| Formula | Case | Functional | Remark | gas-phase electronic contribution to the activation free energy at 25 °C [kJ mol⁻¹] | Implicit solvation contribution to the free energy barrier at 25 °C [kJ mol⁻¹] | Zero-point component ΔE_ZPE of the Gibbs activation energy at 25 °C [kJ mol⁻¹] | Thermal enthalpy contribution to the Gibbs free energy of activation at 25 °C [kJ mol⁻¹] | Entropic component of the activation free energy (−TΔS, 25 °C) [kJ mol⁻¹] |
|---|---|---|---|---|---|---|---|---|
| Si(CH3)(OH)2–OSi(OH)3 + OH⁻(aq) (Si–O cleavage, low-k SiCOH cluster model) | 3 further explicit waters, etchant at 1 mol/L, associative path | ωB97M-V/SMD//B3LYP-D4 | this method missed its lab check | 73.9 | -12.6 | -5.2 | -2.5 | 5.4 |
| aqueous cleavage of the Si-N bond of SiF3-N(SiH3)2 (a cluster model of silicon nitride) by NH2OH (by its O) | 3 further explicit waters, etchant at 1 mol/L, associative path | ωB97M-V/SMD//B3LYP-D4 | this method missed its lab check; ωB97M-V's Si-N barriers are far below those from measured etch rates | 44.8 | 25.4 | -14.8 | -0.7 | 2.3 |
| aqueous-phase silicon–germanium bond oxidation of Si(OSiH3)3-GeH3 (a model cluster for SiGe covered by its native oxide) with H2O2 as the oxidant | 3 further explicit waters, etchant at 1 mol/L, multistep oxidation | ωB97M-V/SMD//B3LYP-D4 | this method missed its lab check; ωB97M-V's barriers for Ge and SiGe are far above those from measured etch rates | 37.3 | 12.6 | -4.5 | -2.5 | 64.6 |
| aqueous oxidation of the Si-As bond of SiH2(OH)-AsH2 (a cluster model of arsenic-doped silicon) by HO2⁻ | 3 further explicit waters, etchant at 1 mol/L, multistep oxidation | ωB97M-V/SMD//B3LYP-D4 | this method missed its lab check | 14.7 | 18.6 | -1.3 | -2.1 | 7.5 |